Computed values

optB88-vdW//rev-vdW-DF2 gives the reaction AlH2I* → AlH2* + I* on Al-terminated γ-TiAl(110) (remark: the same calculation in rev-vdW-DF2 missed its lab check; a bond is so stretched that an adsorbate may be little more than its pieces) an activation barrier from the adsorbed reactant of 0.38 eV.
optB88-vdW//rev-vdW-DF2 gives SiH$_4$(a) → SiH$_3$(a) + H(a) on Si-terminated t-MoSi$_2$(112) predosed to a coverage of 14.5 F atoms/nm² (surface cell area 1.24 nm²) (remark: the same calculation in rev-vdW-DF2 missed its lab check on clean surfaces' barriers; the surface itself rearranges; the layer has a lower arrangement that the search missed; the barrier may be too high, as the path starts above the reactants' lowest state; the saddle has no imaginary mode on a rigid slab; the layer rearranges into a higher form than its reference, and a lower one may exist; may include a further rebuilding of the surface) an activation barrier from the adsorbed reactant of 1.35 eV.
optB88-vdW//rev-vdW-DF2 gives CH$_3$NC(C)O(a) → CH$_3$NCO(a) + C(a) on the ruthenium (10-11) surface (remark: the same calculation in rev-vdW-DF2 missed its lab check) an activation barrier from the adsorbed reactant of 0.66 eV.
RPBE//rev-vdW-DF2 gives the elementary step CCN* + * → C2* + N* on Rh(111) an activation barrier from the adsorbed reactant of 2.53 eV.
rev-vdW-DF2 predicts that the elementary step Al(CH$_3$)$_3$Cl* → Al(CH$_3$)$_2$Cl* + CH$_3$* on NiAl(110) with mixed Al/Ni termination (remark: this method missed its lab check) has an activation barrier from the adsorbed reactant of 0.25 eV.
optB88-vdW//rev-vdW-DF2 gives dissociation of adsorbed C$_2$H$_4$ into 2 adsorbed CH$_2$ on the Al/Sc-terminated Al$_3$Sc(111) surface (remark: the same calculation in rev-vdW-DF2 missed its lab check) an activation barrier from the adsorbed reactant of 1.33 eV and an energy of the transition state relative to the gas-phase reactant of 0.37 eV.
r2SCAN+rVV10//rev-vdW-DF2 predicts that the reaction CO2* → CO* + O* on Mo(110) precovered with 10.7 CO per nm² (1.12 nm² cell) (remark: the same calculation in rev-vdW-DF2 missed its lab check on clean surfaces' barriers; the saddle is mainly another motion than the bond's breaking; the top lies below the separated reactants or products) has an activation barrier from the adsorbed reactant of -0.01 eV and a reverse activation barrier from the separately adsorbed products of 1.36 eV.
rev-vdW-DF2 gives the reaction cyclo[CH(SiCl3)CHCHCHCH]* → (Cp)* + SiCl3* on Ru/Si-terminated CsCl-type RuSi(110) (remark: this method missed its lab check) an activation barrier from the adsorbed reactant of 1.72 eV and an energy of the transition state relative to the gas-phase reactant of 0.28 eV.